Calculations on Pt in an interstitial position in β-Si$_3$N$_4$ (charge -1, spin 1/2, about C3h symmetry, nucleus: N with 3 Si at 1.73 to 1.74 Å, 5.42 Å from the atom with the most spin, mean of 6 alike) with DD-PBE0 on HSE06 geometries (remark: this charge is never the stable one) yield an isotropic part of the nitrogen-14 hyperfine tensor of 0.95 MHz, an axial part b of the ¹⁴N hyperfine interaction (A∥ = a$_{iso}$ + 2b) of 0.11 MHz, a quadrupolar coupling constant C$_Q$ for nitrogen-14 of -2.42 MHz and a net spin within the atom's Voronoi cell of 0.002 electrons.
Calculations on a N interstitial in wurtzite AlN (space group P6$_3$mc) (charge +1, spin 1, about Cs symmetry, nucleus: N with 1 N at 1.27 Å and 2 Al at 1.90 to 1.92 Å, part of the defect and with the most spin, mean of 2 alike) with PBEsol on HSE06 geometries yield an isotropic part of the nitrogen-14 hyperfine tensor of 4.74 MHz, an axial part b of the ¹⁴N hyperfine interaction (A∥ = a$_{iso}$ + 2b) of 10.6 MHz, a quadrupolar coupling constant C$_Q$ for nitrogen-14 of -1.21 MHz and a net spin within the atom's Voronoi cell of 0.763 electrons.
Calculations on an oxygen–silicon divacancy (Va$_{O}$–Va$_{Si}$) in orthorhombic Si$_2$N$_2$O (space group Cmc2$_1$) (charge -1, spin 1/2, about C1 symmetry, nucleus: N with 3 Si at 1.71 to 1.76 Å, 2.66 Å from the atom with the most spin) with PBEsol on HSE06 geometries yield an isotropic part of the nitrogen-14 hyperfine tensor of 6.56 MHz, an axial part b of the ¹⁴N hyperfine interaction (A∥ = a$_{iso}$ + 2b) of 2.69 MHz, a quadrupolar coupling constant C$_Q$ for nitrogen-14 of -1.96 MHz and a net spin within the atom's Voronoi cell of 0.049 electrons.
Calculations on Mn at the Ga position in wurtzite GaN (space group P6$_3$mc) (charge -1, spin 5/2, about C3v symmetry, nucleus: N with 4 Ga at 1.95 to 1.96 Å, 3.23 Å from the atom with the most spin) with HSE yield an isotropic part of the nitrogen-14 hyperfine tensor of 0.56 MHz, an axial part b of the ¹⁴N hyperfine interaction (A∥ = a$_{iso}$ + 2b) of 0.19 MHz, a quadrupolar coupling constant C$_Q$ for nitrogen-14 of 0.06 MHz, a net spin within the atom's Voronoi cell of 0.008 electrons, a spin-up minus spin-down s occupation in the atom's PAW sphere of 0.001 electrons and a p-orbital spin population in the atom's PAW sphere of 0.003 electrons.
Calculations on a B interstitial in c-BN (charge +2, spin 1/2, about C3v symmetry, nucleus: N with 4 B at 1.54 to 1.58 Å, 3.54 Å from the atom with the most spin, mean of 3 alike) with HSE (remark: this charge is never the stable one) yield an isotropic part of the nitrogen-14 hyperfine tensor of 5.43 MHz, an axial part b of the ¹⁴N hyperfine interaction (A∥ = a$_{iso}$ + 2b) of 0.23 MHz, a quadrupolar coupling constant C$_Q$ for nitrogen-14 of 0.20 MHz, an asymmetry parameter η of 0.56, a net spin within the atom's Voronoi cell of 0.004 electrons and a spin-up minus spin-down s occupation in the atom's PAW sphere of 0.002 electrons.